When SiF4(a) → SiF3(a) + F(a) on the Mo(321) surface with a preadsorbed silicon density of 16.2 atoms/nm² (1.11 nm² of surface per periodic cell) is calculated with harmonic transition-state theory on RPBE//rev-vdW-DF2 (remark: the surface itself rearranges), the log10 of the backward rate constant in site⁻¹ s⁻¹ at 300 °C and unit coverages is -1.0.
We ran LAK on r2SCAN geometries on a Zn atom (neighbours O at 1.85, 1.98 and 2.03 Å; H at 1.69 Å; nearest metal Zn at 2.83 Å; 1.69 Å from the defect) at an O vacancy holding two H (charge +2; as one H on metal and a hydroxyl; the missing O was bonded to 2 In and 2 Zn; nearest metals Zn at 2.0 Å, In at 2.1 Å, In at 2.6 Å, Zn at 3.0 Å and Zn at 3.0 Å) in In-Zn-O in the amorphous phase (In:Zn at. ratio 1:2) (remark: such values missed their lab check; a learned potential made the glass) and found that its ⁶⁷Zn quadrupolar coupling constant C_Q is -21.0 MHz and its EFG tensor asymmetry is 0.78.
We ran r2SCAN on an unsupported (110) film with a thickness of 0.72 nm, made of cubic scandium trialuminide (Al3Sc) in Pm-3m, #221 (5 atomic planes, Al termination on each side, ordered Cl adsorption on the top surface at 4.2 atoms nm⁻², [1-10] transport at 300 K) (remark: not checked against measurements) and found that its Sharvin conductance per unit width with EF shifted by -0.2 eV is 5.58 G₀/nm, its Sharvin conductance per unit width with EF shifted by -0.1 eV is 5.35 G₀/nm, its Sharvin conductance per unit width with EF shifted by +0.1 eV is 4.30 G₀/nm and its Sharvin conductance per unit width with EF shifted by +0.2 eV is 4.15 G₀/nm.
We ran PBEsol on Ta migration by the vacancy mechanism in monoclinic ZrO2 in P21/c (path: the lowest for long-range travel along one line, on Zr's site, paired with a vacancy of Zr, charge -3) (remark: not checked against measurements) and found that its migration barrier is 3.13 eV.
We ran ωB97M-V without VV10//ωB97X-D3(BJ) on gaseous Mo(NtBu)2Me (name: bis(tert-butylimido)(methyl)molybdenum) and found that its magnitude of the dipole moment is 0.74 D.
We ran ωB97M-V/SMD//B3LYP-D4 on the third transition state in the aqueous cleavage of the Si-O bond of Si(OH)3-OSiH3 (a cluster model of SiO2) by water (helped by NH4⁺) (3 further explicit waters, etchant at 1 mol/L, associative path; at this point: Si-O breaks) and found that its Wiberg bond index of the Si–O bond to the leaving group is 0.24, its intrinsic atomic orbital partial charge on the central silicon atom is 1.90 e and its q_IAO(leaving O) is -0.86 e.
When the reaction SiH2Cl2* → SiHCl2* + H* on Si-terminated C54-TiSi2(111) precovered with 8.8 Br per nm² (1.36 nm² cell) is calculated with rev-vdW-DF2 (remark: this method missed its lab check on clean surfaces' barriers; the surface itself rearranges; the layer rearranges into a higher form than its reference, and a lower one may exist; an adsorbed state may be short-lived; the layer has a lower arrangement that the search missed; counts from the reactant's rearranged layer; the top may be too high, as its layer is in a higher form than the reactant's; the search may have missed a lower arrangement of the layer; may include a further rebuilding of the surface; the layer is metastable), the transition-state energy relative to the separately adsorbed products is 1.47 eV.
We ran ωB97X-D3(BJ) on gaseous HfHCl2⁻ (singlet, anion of: dichlorohydridohafnium) and found that its Hirshfeld atomic charge of Hf is -0.07 e, its Hirshfeld atomic charge of H is -0.24 e and its Hirshfeld charge per Cl atom is -0.34 e.
When the reaction CH2NH* → CH2* + NH* on Al-terminated θ-CuAl2(001) is calculated with r2SCAN+rVV10//rev-vdW-DF2 (remark: not checked against measurements), the reaction energy at infinite separation of the adsorbed species is -1.11 eV.
When the reaction O-H* + Ru(acac)2(CO)2 → O-Ru(acac)(CO)2* + Hacac (Ru(acac)2(CO)2 = bis(acetylacetonato)dicarbonylruthenium) at a full inhibitor layer of bis(dimethylamino)dimethylsilane (bound by SiMe2(NMe2)2 + H* → SiC4H12N* + C2H7N; 2.1 per nm²), less one molecule per cell, on amorphous SiO2 film surface with an areal OH density of 4.1/nm² (at a gas pressure of 10 Pa, in a 1.45 nm² simulation cell) is calculated with transition-state theory on optB88-vdW//r2SCAN+rVV10 (remark: not checked against measurements; one patch of a glass that a learned potential made; the reference layer relaxed to a lower form; the slab has a lower form; with estimated vibrations), the log10 of the net turnover frequency in s⁻¹ at 150 °C, neglecting competing reactions is -10.1, the log10 of the net turnover frequency in s⁻¹ at 250 °C, neglecting competing reactions is -6.9 and the log10 of the net turnover frequency in s⁻¹ at 350 °C, neglecting competing reactions is -6.3.
We ran rev-vdW-DF2 on the band of the wag of NH2 bonded to Mo (mixed with the Mo-N stretch of NH2 bonded to Mo; one mode per cell) at the reacting site after the step N-MoCl4* + NH3 → N-MoCl3(NH2)* + HCl (earlier: MoCl5 binds at N-H and loses Cl as HCl; one surface proton had also moved) on (0001) face of beta-Si3N4 carrying 6.0 NH2 sites and 6.0 NH sites per nm² (cell covering 1.5 square nanometres) (remark: such values missed their lab check in r2SCAN+rVV10; the product may have lower forms; less sure, as it couples to atoms that were held) and found that its ν̃_harm is 495 cm^-1.
We ran r2SCAN-D4//ωB97X-D3(BJ) on the gas-phase ion-pair formation e⁻ + Ni(MeCp)H → NiH⁺ + MeCp⁻ + e⁻ (remark: not checked against measurements) and found that its thermochemical reaction threshold ΔE(0 K) is 10.06 eV.
We ran ωB97M-V//ωB97X-D3(BJ) on anion dissociation (CrOCl3⁻ → CrOCl2 + Cl⁻, gas phase) (remark: not checked against measurements; unsure, as CCSD(T) disagrees) and found that its dissociation energy at 0 K is 3.02 eV.
We ran r2SCAN-D4/SMD//B3LYP-D4 with 12 explicit outer waters on the reaction of [NbO(OH)4(H2O)]⁻ with H2O2 in water to give [NbO(O2)(OH)2(H2O)2]⁻ and H2O (ligand, in any protonation state: peroxide) (remark: not checked against measurements, and ωB97M-V/SMD's mean absolute error on binding constants is 1.8 log units) and found that its log K value for the reaction at 25 °C is 8.3.
When the gas-phase reaction CoCp2 → CoCp + Cp is calculated with RPBE//PBE0-D3(BJ) (remark: not checked against measurements; a ground state's spin is unsure), the reaction enthalpy at 298 K is 334.7 kJ/mol.
When the gas-phase reaction Sn(OtBu)4 → Sn(OtBu)3 + OtBu is calculated with PBE0-D3(BJ) (remark: not checked against measurements), the reaction enthalpy for bond cleavage at 298 K is 308.0 kJ/mol and the ΔS_rxn at 298 K and 1 bar is 210 J/(mol K).
We ran r2SCAN+rVV10 on a cluster of 3 Fe atoms on the bare monoclinic HfO2(-111) surface (most stable structure located, not reacted with the substrate) (remark: this method missed its lab check) and found that its formation energy per atom relative to the bulk metal is 2.02 eV and its per-atom atomisation energy of the adsorbed cluster into gas-phase atoms, leaving the clean slab is 2.86 eV.
We ran ωB97X-D3(BJ) on gaseous SnH(NH2)3⁺ (doublet, cation of: triamidohydridotin) and found that its lowest integrated Hirshfeld spin density on an amido (NH2) ligand is 0.01 and its maximum spin population on an individual amido ligand from Hirshfeld analysis is 0.95.
When a Br atom (bonded to Ga of the surface) of reacted HBr (split into Br (on Ga) and H (on N)) on clean (10-10)-oriented GaN surface (coverage 1.01 × 10¹⁴ cm⁻²) is calculated with HSE06 ΔSCF on r2SCAN+rVV10 geometries (remark: its lab check passed, but had no case like this; other products may be lower), the Br 3d5/2 core-level binding energy (CLBE, from the surface's pre-adsorption vacuum level, aligned to one measured peak) is 73.66 eV.
We ran scalar-relativistic PBE0 on an isolated neutral Sc–Pd atom pair (pair energy minus the sum of the isolated-atom energies, lowest state found) (remark: not checked against measurements) and found that its E_int at R = 2 Å is -2.069 eV.
We ran B3LYP-D4/C-PCM with no outer waters on aqueous [Cu(C2H8N2)(OH)] (distorted T-shaped, singlet, ligand bound by 2 amine N; ligand, in any protonation state: ethylenediamine) and found that its shortest bond length from Cu to the ligand's amine N is 1.979 Å, its longest bond length from Cu to the ligand's amine N is 2.418 Å and its Cu–OH bond length is 1.886 Å.
We ran r2SCAN with HSE06 band edges on interstitial titanium in gallium(III) phosphide (GaP) (at the chemical-potential limit giving the lowest formation energy, Δμ(Ti) = -1.6 eV (elemental reference)) (remark: a lower state may be missing; the defect may not keep this charge in a larger cell; an unsure finite-size correction; not checked against measurements) and found that its charge-state +4 formation energy (EF at the VB maximum) is 1.74 eV.
When Mg-doped wurtzite ZnO with Mg on 50% of cation sites, confined to alternate (0001) planes (relaxed lattice, Zn24Mg24O48 simulation cell, single ferroelectric domain) is calculated with HSE06 (remark: not checked against measurements), the e33 is 1.42 C/m2, the e31 is -0.57 C/m2, the e15 is -0.42 C/m2 and the effective piezoelectric stress coefficient e31,f of a clamped film is -1.32 C/m2.
When an isolated neutral Kr–Ba atom pair (head-on approach along the lowest potential curve found, at the stated c.m. energy) is calculated with scalar-relativistic MP2 (remark: not checked against measurements), the distance of closest approach r0 at E = 1 eV is 2.727 Å, the distance of closest approach r0 at E = 3 eV is 2.380 Å, the distance of closest approach r0 at E = 10 eV is 2.004 Å, the distance of closest approach r0 at E = 30 eV is 1.657 Å, the distance of closest approach r0 at E = 100 eV is 1.284 Å and the distance of closest approach r0 at E = 300 eV is 0.968 Å.
We ran ωB97X-D3(BJ) on gaseous Ti(NH2)2(NMe2)2⁺ (doublet, cation of: diamidobis(dimethylamido)titanium) and found that its distance from the Ti centre to the nearest ligand N atom is 1.839 Å, its maximum centre-to-ligand Ti–N distance is 2.090 Å, its narrowest N–Ti–N angle is 97 deg and its largest ∠N–Ti–N is 116 deg.
We ran RPBE//rev-vdW-DF2 on B2 adsorbed on Si-terminated CoSi2(111) (remark: the same calculation in rev-vdW-DF2 missed its lab check) and found that its formation energy with BH3(g) and H2(g) as reference states is -0.87 eV.
When gaseous LaMe (name: methyllanthanum) is calculated with PBE0-D3(BJ)//ωB97X-D3(BJ), the E(triplet) − E(singlet) is 0.07 eV.
We ran r2SCAN+rVV10 on the band of the antisymmetric Mo-O stretch of O bonded to Mo (one mode per cell) at the reacting site after the step Ge-H* + MoO2Cl2 → Ge-MoO2Cl* + HCl on hydrogen-terminated germanium (100)-(2×1) with one hydrogen atom at each end of every dimer (cell covering 1.3 square nanometres) (remark: the product may have lower forms) and found that its average bond length for the stretching mode is 1.690 Å and its Cartesian force constant of the bonded pair projected onto the bond axis is 48.0 eV/Å².
We ran PBEsol on CaAl2Si2 in P-3m1 (r2SCAN structure) and found that its average Fermi velocity is 5.35 ×10⁵ m/s.
We ran r2SCAN+rVV10 on iPrNH2 adsorbed on hydroxylated α-Al2O3(0001), with 15.3 bridging OH per nm² (adsorbed as the whole molecule, 0.73 per square nanometre) and found that its sum of the net atomic Bader charges over the adsorbate is 0.02 e and its adsorbate-induced shift of the vacuum level is -0.13 eV.
We ran r2SCAN+rVV10 on Al(111) + 7.3 S/nm² (adsorbed on the bare surface) (simulation cell with a 0.83 nm² cross-section parallel to the surface) (remark: a rebuilt layer, which a real surface needn't reach) and found that its initial mean Bader charge on lifted surface Al with 4 bonds to added S is 0.01 e, its post-modification mean Bader charge, lifted surface Al bonded to 4 added S is 2.35 e, its Al–Al distance prior to modification, averaged over the intact back bonds of a lifted surface Al that ends up bound to 4 added S is 2.820 Å and its average length of the intact Al–Al back bonds after surface modification, for a lifted surface Al bonded to 4 added S is 3.218 Å.
We ran r2SCAN on carbon incorporated on the oxygen sublattice in monoclinic gallium(III) oxide (threefold-coordinated O site (two tetrahedral Ga neighbors), +4 charge state, C relaxed off-site, resembling an interstitial-vacancy pair) and found that its interatomic distance between C and the closest of the oxygen atoms neighboring it or its unrelaxed position is 1.25 Å, its C–O distance for the 2nd nearest O atom among the neighbors of C and of its initial site is 1.36 Å, its interatomic distance between C and the closest of the gallium atoms neighboring it or its unrelaxed position is 2.09 Å, its C–Ga distance for the 2nd nearest Ga atom among the neighbors of C and of its initial site is 2.61 Å and its distance r(C–Ga) to the 3rd nearest of the Ga atoms adjacent to C or to its site before relaxation is 3.82 Å.